DFT results

Formula	Space group	Functional	Result	experiment
IrCaSi	Pnma	PBEsol	ρ$_{calc}$ 8.25 g cm⁻³; energy relative to competing phases 31 meV/atom; D(E$_{F}$) 0.46 per eV per atom	-
rhombohedral SrCdO2	#166	r2SCAN	ρ$_{calc}$ 6.49 g cm⁻³; energy relative to competing phases 23 meV/atom; cohesive energy E$_{c}$ 4.24 eV/atom	-
RuLuLaBaSiO$_{3}$	P4/nmm	r2SCAN	ρ$_{calc}$ 7.46 g cm⁻³; energy relative to competing phases 13 meV/atom; cohesive energy E$_{c}$ 6.33 eV/atom; D(E$_{F}$) 0.17 per eV per atom	-
TiZr$_{2}$C$_{3}$	C2/m	r2SCAN	ρ$_{calc}$ 6.08 g cm⁻³; energy relative to competing phases 64 meV/atom; cohesive energy E$_{c}$ 7.41 eV/atom; D(E$_{F}$) 0.13 per eV per atom	-
Ta$_{2}$Hf$_{2}$Y$_{3}$LaN$_{10}$	Pm	r2SCAN	ρ$_{calc}$ 8.83 g cm⁻³; cohesive energy E$_{c}$ 6.88 eV/atom	-
TiFeCo	Imma	r2SCAN	ρ$_{calc}$ 6.96 g cm⁻³; energy relative to competing phases 69 meV/atom; cohesive energy E$_{c}$ 4.93 eV/atom; D(E$_{F}$) 0.92 per eV per atom	-
In$_{2}$SiF$_{6}$	Fm-3m	r2SCAN	ρ$_{calc}$ 4.11 g cm⁻³; energy relative to competing phases 23 meV/atom; cohesive energy E$_{c}$ 4.37 eV/atom	-
Hg$_{2}$GeSiP$_{4}$	I-4	r2SCAN+rVV10	ρ$_{calc}$ 4.84 g cm⁻³; energy relative to competing phases 127 meV/atom; cohesive energy E$_{c}$ 3.01 eV/atom	-
GaY$_{2}$SbSe	R-3m	r2SCAN	ρ$_{calc}$ 5.30 g cm⁻³; energy relative to competing phases 153 meV/atom; D(E$_{F}$) 0.25 per eV per atom	-
CsAlSi	P4/nmm	r2SCAN+rVV10	ρ$_{calc}$ 3.72 g cm⁻³; cohesive energy E$_{c}$ 3.26 eV/atom; D(E$_{F}$) 0.167 per eV per atom	-
Nb$_{2}$TiZnO$_{8}$	P-4m2	r2SCAN	ρ$_{calc}$ 4.69 g cm⁻³; energy relative to competing phases 67 meV/atom; cohesive energy E$_{c}$ 6.23 eV/atom	-
C49 HfSi2	Cmcm	r2SCAN	ρ$_{calc}$ 8.03 g cm⁻³; energy relative to competing phases 10 meV/atom; cohesive energy E$_{c}$ 5.79 eV/atom; D(E$_{F}$) 0.21 per eV per atom	density 8.02 g/cm³
NiSbO$_{4}$	I4$_{1}$md	r2SCAN	ρ$_{calc}$ 6.44 g cm⁻³; energy relative to competing phases 30 meV/atom; cohesive energy E$_{c}$ 4.43 eV/atom; D(E$_{F}$) 0.07 per eV per atom	-
InBiBa$_{2}$S$_{5}$	Cmc2$_{1}$	r2SCAN+rVV10	ρ$_{calc}$ 5.14 g cm⁻³; energy relative to competing phases -21 meV/atom; cohesive energy E$_{c}$ 4.28 eV/atom	density 5.118 g/cm³ (single crystal, 293 K, X-ray density, single-crystal X-ray diffraction)
LiBiO2(OH)2	Pm	r2SCAN+rVV10	ρ$_{calc}$ 5.65 g cm⁻³; cohesive energy E$_{c}$ 3.73 eV/atom	-
Al$_{4}$NiFe$_{2}$Mn	R-3m	r2SCAN	ρ$_{calc}$ 5.53 g cm⁻³; energy relative to competing phases 49 meV/atom; cohesive energy E$_{c}$ 4.29 eV/atom; D(E$_{F}$) 0.48 per eV per atom	-